Computed values

crystal & space group & functional & result \\
\hline
Gd1 Mg1 Pt2 & No. 225 & r2SCAN meta-GGA & cell volume per atom 19.1 A^3/atom \\
B1 Be1 Sc1 & No. 194 & r2SCAN meta-GGA & tensile modulus 255 GPa \\
Mn2Cu2BeP2 & Cmcm & r2SCAN+rVV10 & density ρ 5.98 g/cc; signed distance to the hull of all other phases (positive above) 87 meV/atom; atomization energy per atom 4.02 eV/atom; electronic DOS g(E$_F$) 0.25 per eV per atom \\
F3 O1 Ta1 & No. 63 & r2SCAN+rVV10 & net magnetic moment μ 0.00 μ_B/atom \\
Mg5 O8 V3 & No. 3 & r2SCAN+U & cell volume per atom 9.6 A^3/atom \\
Cl6 Cs1 Nb1 & No. 225 & DFT (PBE) & formation energy -1.53 eV/atom \\
Be3 Mg1 Ta2 & No. 194 & r2SCAN meta-GGA & net magnetic moment μ 0.11 μ_B/atom \\
Au3 Bi1 Se3 & No. 161 & HSE06 hybrid DFT & calculated electronic band gap 1.05 eV \\